Calculated properties

LaTi2PtAl5 [P4mm, tetragonal] by r²SCAN => maximum local moment m_max 0.19 μ_B, μ_0M 0.02 T, unsigned degree of spin polarisation at E_F 9 %, ferromagnetic stabilization energy relative to the lowest competing magnetic order 0.0 meV per magnetic atom
NaMn3O6 [Cmcm, orthorhombic] by r²SCAN => theoretical direct gap E_g^dir 0.83 eV
AgP2 [P21/c, monoclinic] by PBE => total magnetic moment per atom 0.00 Bohr magnetons per atom
Ca2WPN5 [Ima2, orthorhombic] by G0W0 with the Wannier-Mott model (from r2SCAN) => lowest G₀W₀-BSE excitation energy at Q = 0 1.71 eV
ZnAl2S4 [R3m] by HSEsol => theoretical direct gap E_g^dir 1.86 eV, density ρ 3.07 g/cc, formation energy with respect to competing phases 144 meV/atom [experiment: ZnAl2S4 (β', P63mc): density 2.63 g/cm³ (298 K)]
AcCoO3 [Imma, orthorhombic] by r2SCAN+U => maximum local moment m_max 2.03 μ_B, μ_0M 0.39 T, unsigned degree of spin polarisation at E_F 100 %, ferromagnetic stabilization energy relative to the lowest competing magnetic order 45 meV per magnetic atom
KMg2InCl6 [Pmn21, orthorhombic] by r²SCAN => density ρ 2.83 g/cc, formation energy with respect to competing phases 17 meV/atom, cohesive energy per atom 3.39 eV/atom
Os5Ir7 [R-3, rhombohedral], non-spin-polarized by r²SCAN => heat of formation 0.03 eV/atom
ScCoAl4Si [P4/mmm, tetragonal] by r²SCAN => total magnetic moment per atom 0.00 Bohr magnetons per atom
Cs2LaLuO4 [P-3m1, trigonal] by r2SCAN+rVV10 => total magnetic moment per atom 0.00 Bohr magnetons per atom
rutile PdO2 by PBE => density ρ 6.91 g/cc, formation energy with respect to competing phases 72 meV/atom, cohesive energy per atom 3.61 eV/atom, Fermi-level density of states 0.90 per eV per atom [experiment: density 7.44 g/cm³ (rutile, powder, pycnometric)]
HgNb2CTe2 [P-3m1] by r²SCAN => bulk modulus 40 GPa
Na2Tl3MnS4 [P1, triclinic] by r²SCAN => V/N 26.0 Å3/atom
CsB2F7 [C2, monoclinic] by PBE => total magnetic moment per atom 0.00 Bohr magnetons per atom
K4I3Br [Pm-3m, cubic] by PBE => heat of formation -1.56 eV/atom
Mg3TeSe2 [P3m1, trigonal] by HSEsol => theoretical direct gap E_g^dir 2.44 eV, density ρ 3.53 g/cc, formation energy with respect to competing phases 43 meV/atom